Simulation summary

## YMg5Rh [Cmcm]
r²SCAN results
V_zz(Y): 8.03 ×10²¹ V/m²
Y quadrupolar asymmetry parameter η_Q: 0.54
V_zz(Rh): 4.74 ×10²¹ V/m²
Rh quadrupolar asymmetry parameter η_Q: 0.99

## RhPtBi4 [P2_1/c]
r2SCAN+rVV10 results
V_zz(Rh): -2.31 ×10²¹ V/m²
Rh quadrupolar asymmetry parameter η_Q: 0.12

## Ac(OH)S [P3m1]
r²SCAN results
V_zz(H): 3.95 ×10²¹ V/m²
H quadrupolar asymmetry parameter η_Q: 0.00
H quadrupolar coupling magnitude: 0.273 MHz
H NQR frequency ν_NQR (highest line): 0.205 MHz
V_zz(S): -0.98 ×10²¹ V/m²
S quadrupolar asymmetry parameter η_Q: 0.00

## Cu2Mg11O13 [C2/m]
r²SCAN results
V_zz(Cu): -16.1 ×10²¹ V/m²
Cu quadrupolar asymmetry parameter η_Q: 0.27
Cu quadrupolar coupling magnitude: 85.4 MHz
Cu NQR frequency ν_NQR (highest line): 43.2 MHz

## MnPd6Au3 [Pbam]
r²SCAN results
V_zz(Mn): -2.50 ×10²¹ V/m²
Mn quadrupolar asymmetry parameter η_Q: 0.63
Mn quadrupolar coupling magnitude: 20.0 MHz
Mn NQR frequency ν_NQR (highest line): 5.62 MHz

## Cm2Sn2O7 [Fd-3m]
r²SCAN results
V_zz(Sn): 7.00 ×10²¹ V/m²
Sn quadrupolar asymmetry parameter η_Q: 0.00

## B13N2 [R-3m]
r²SCAN results
V_zz(N): 0.84 ×10²¹ V/m²
N quadrupolar asymmetry parameter η_Q: 0.61
N quadrupolar coupling magnitude: 0.418 MHz
N NQR frequency ν_NQR (highest line): 0.376 MHz

## Y4SbPS2 [P2/m]
r²SCAN results
V_zz(Sb): 1.68 ×10²¹ V/m²
Sb quadrupolar asymmetry parameter η_Q: 0.43
Sb quadrupolar coupling magnitude: 22.1 MHz
Sb NQR frequency ν_NQR (highest line): 6.40 MHz
V_zz(P): 0.82 ×10²¹ V/m²
P quadrupolar asymmetry parameter η_Q: 0.26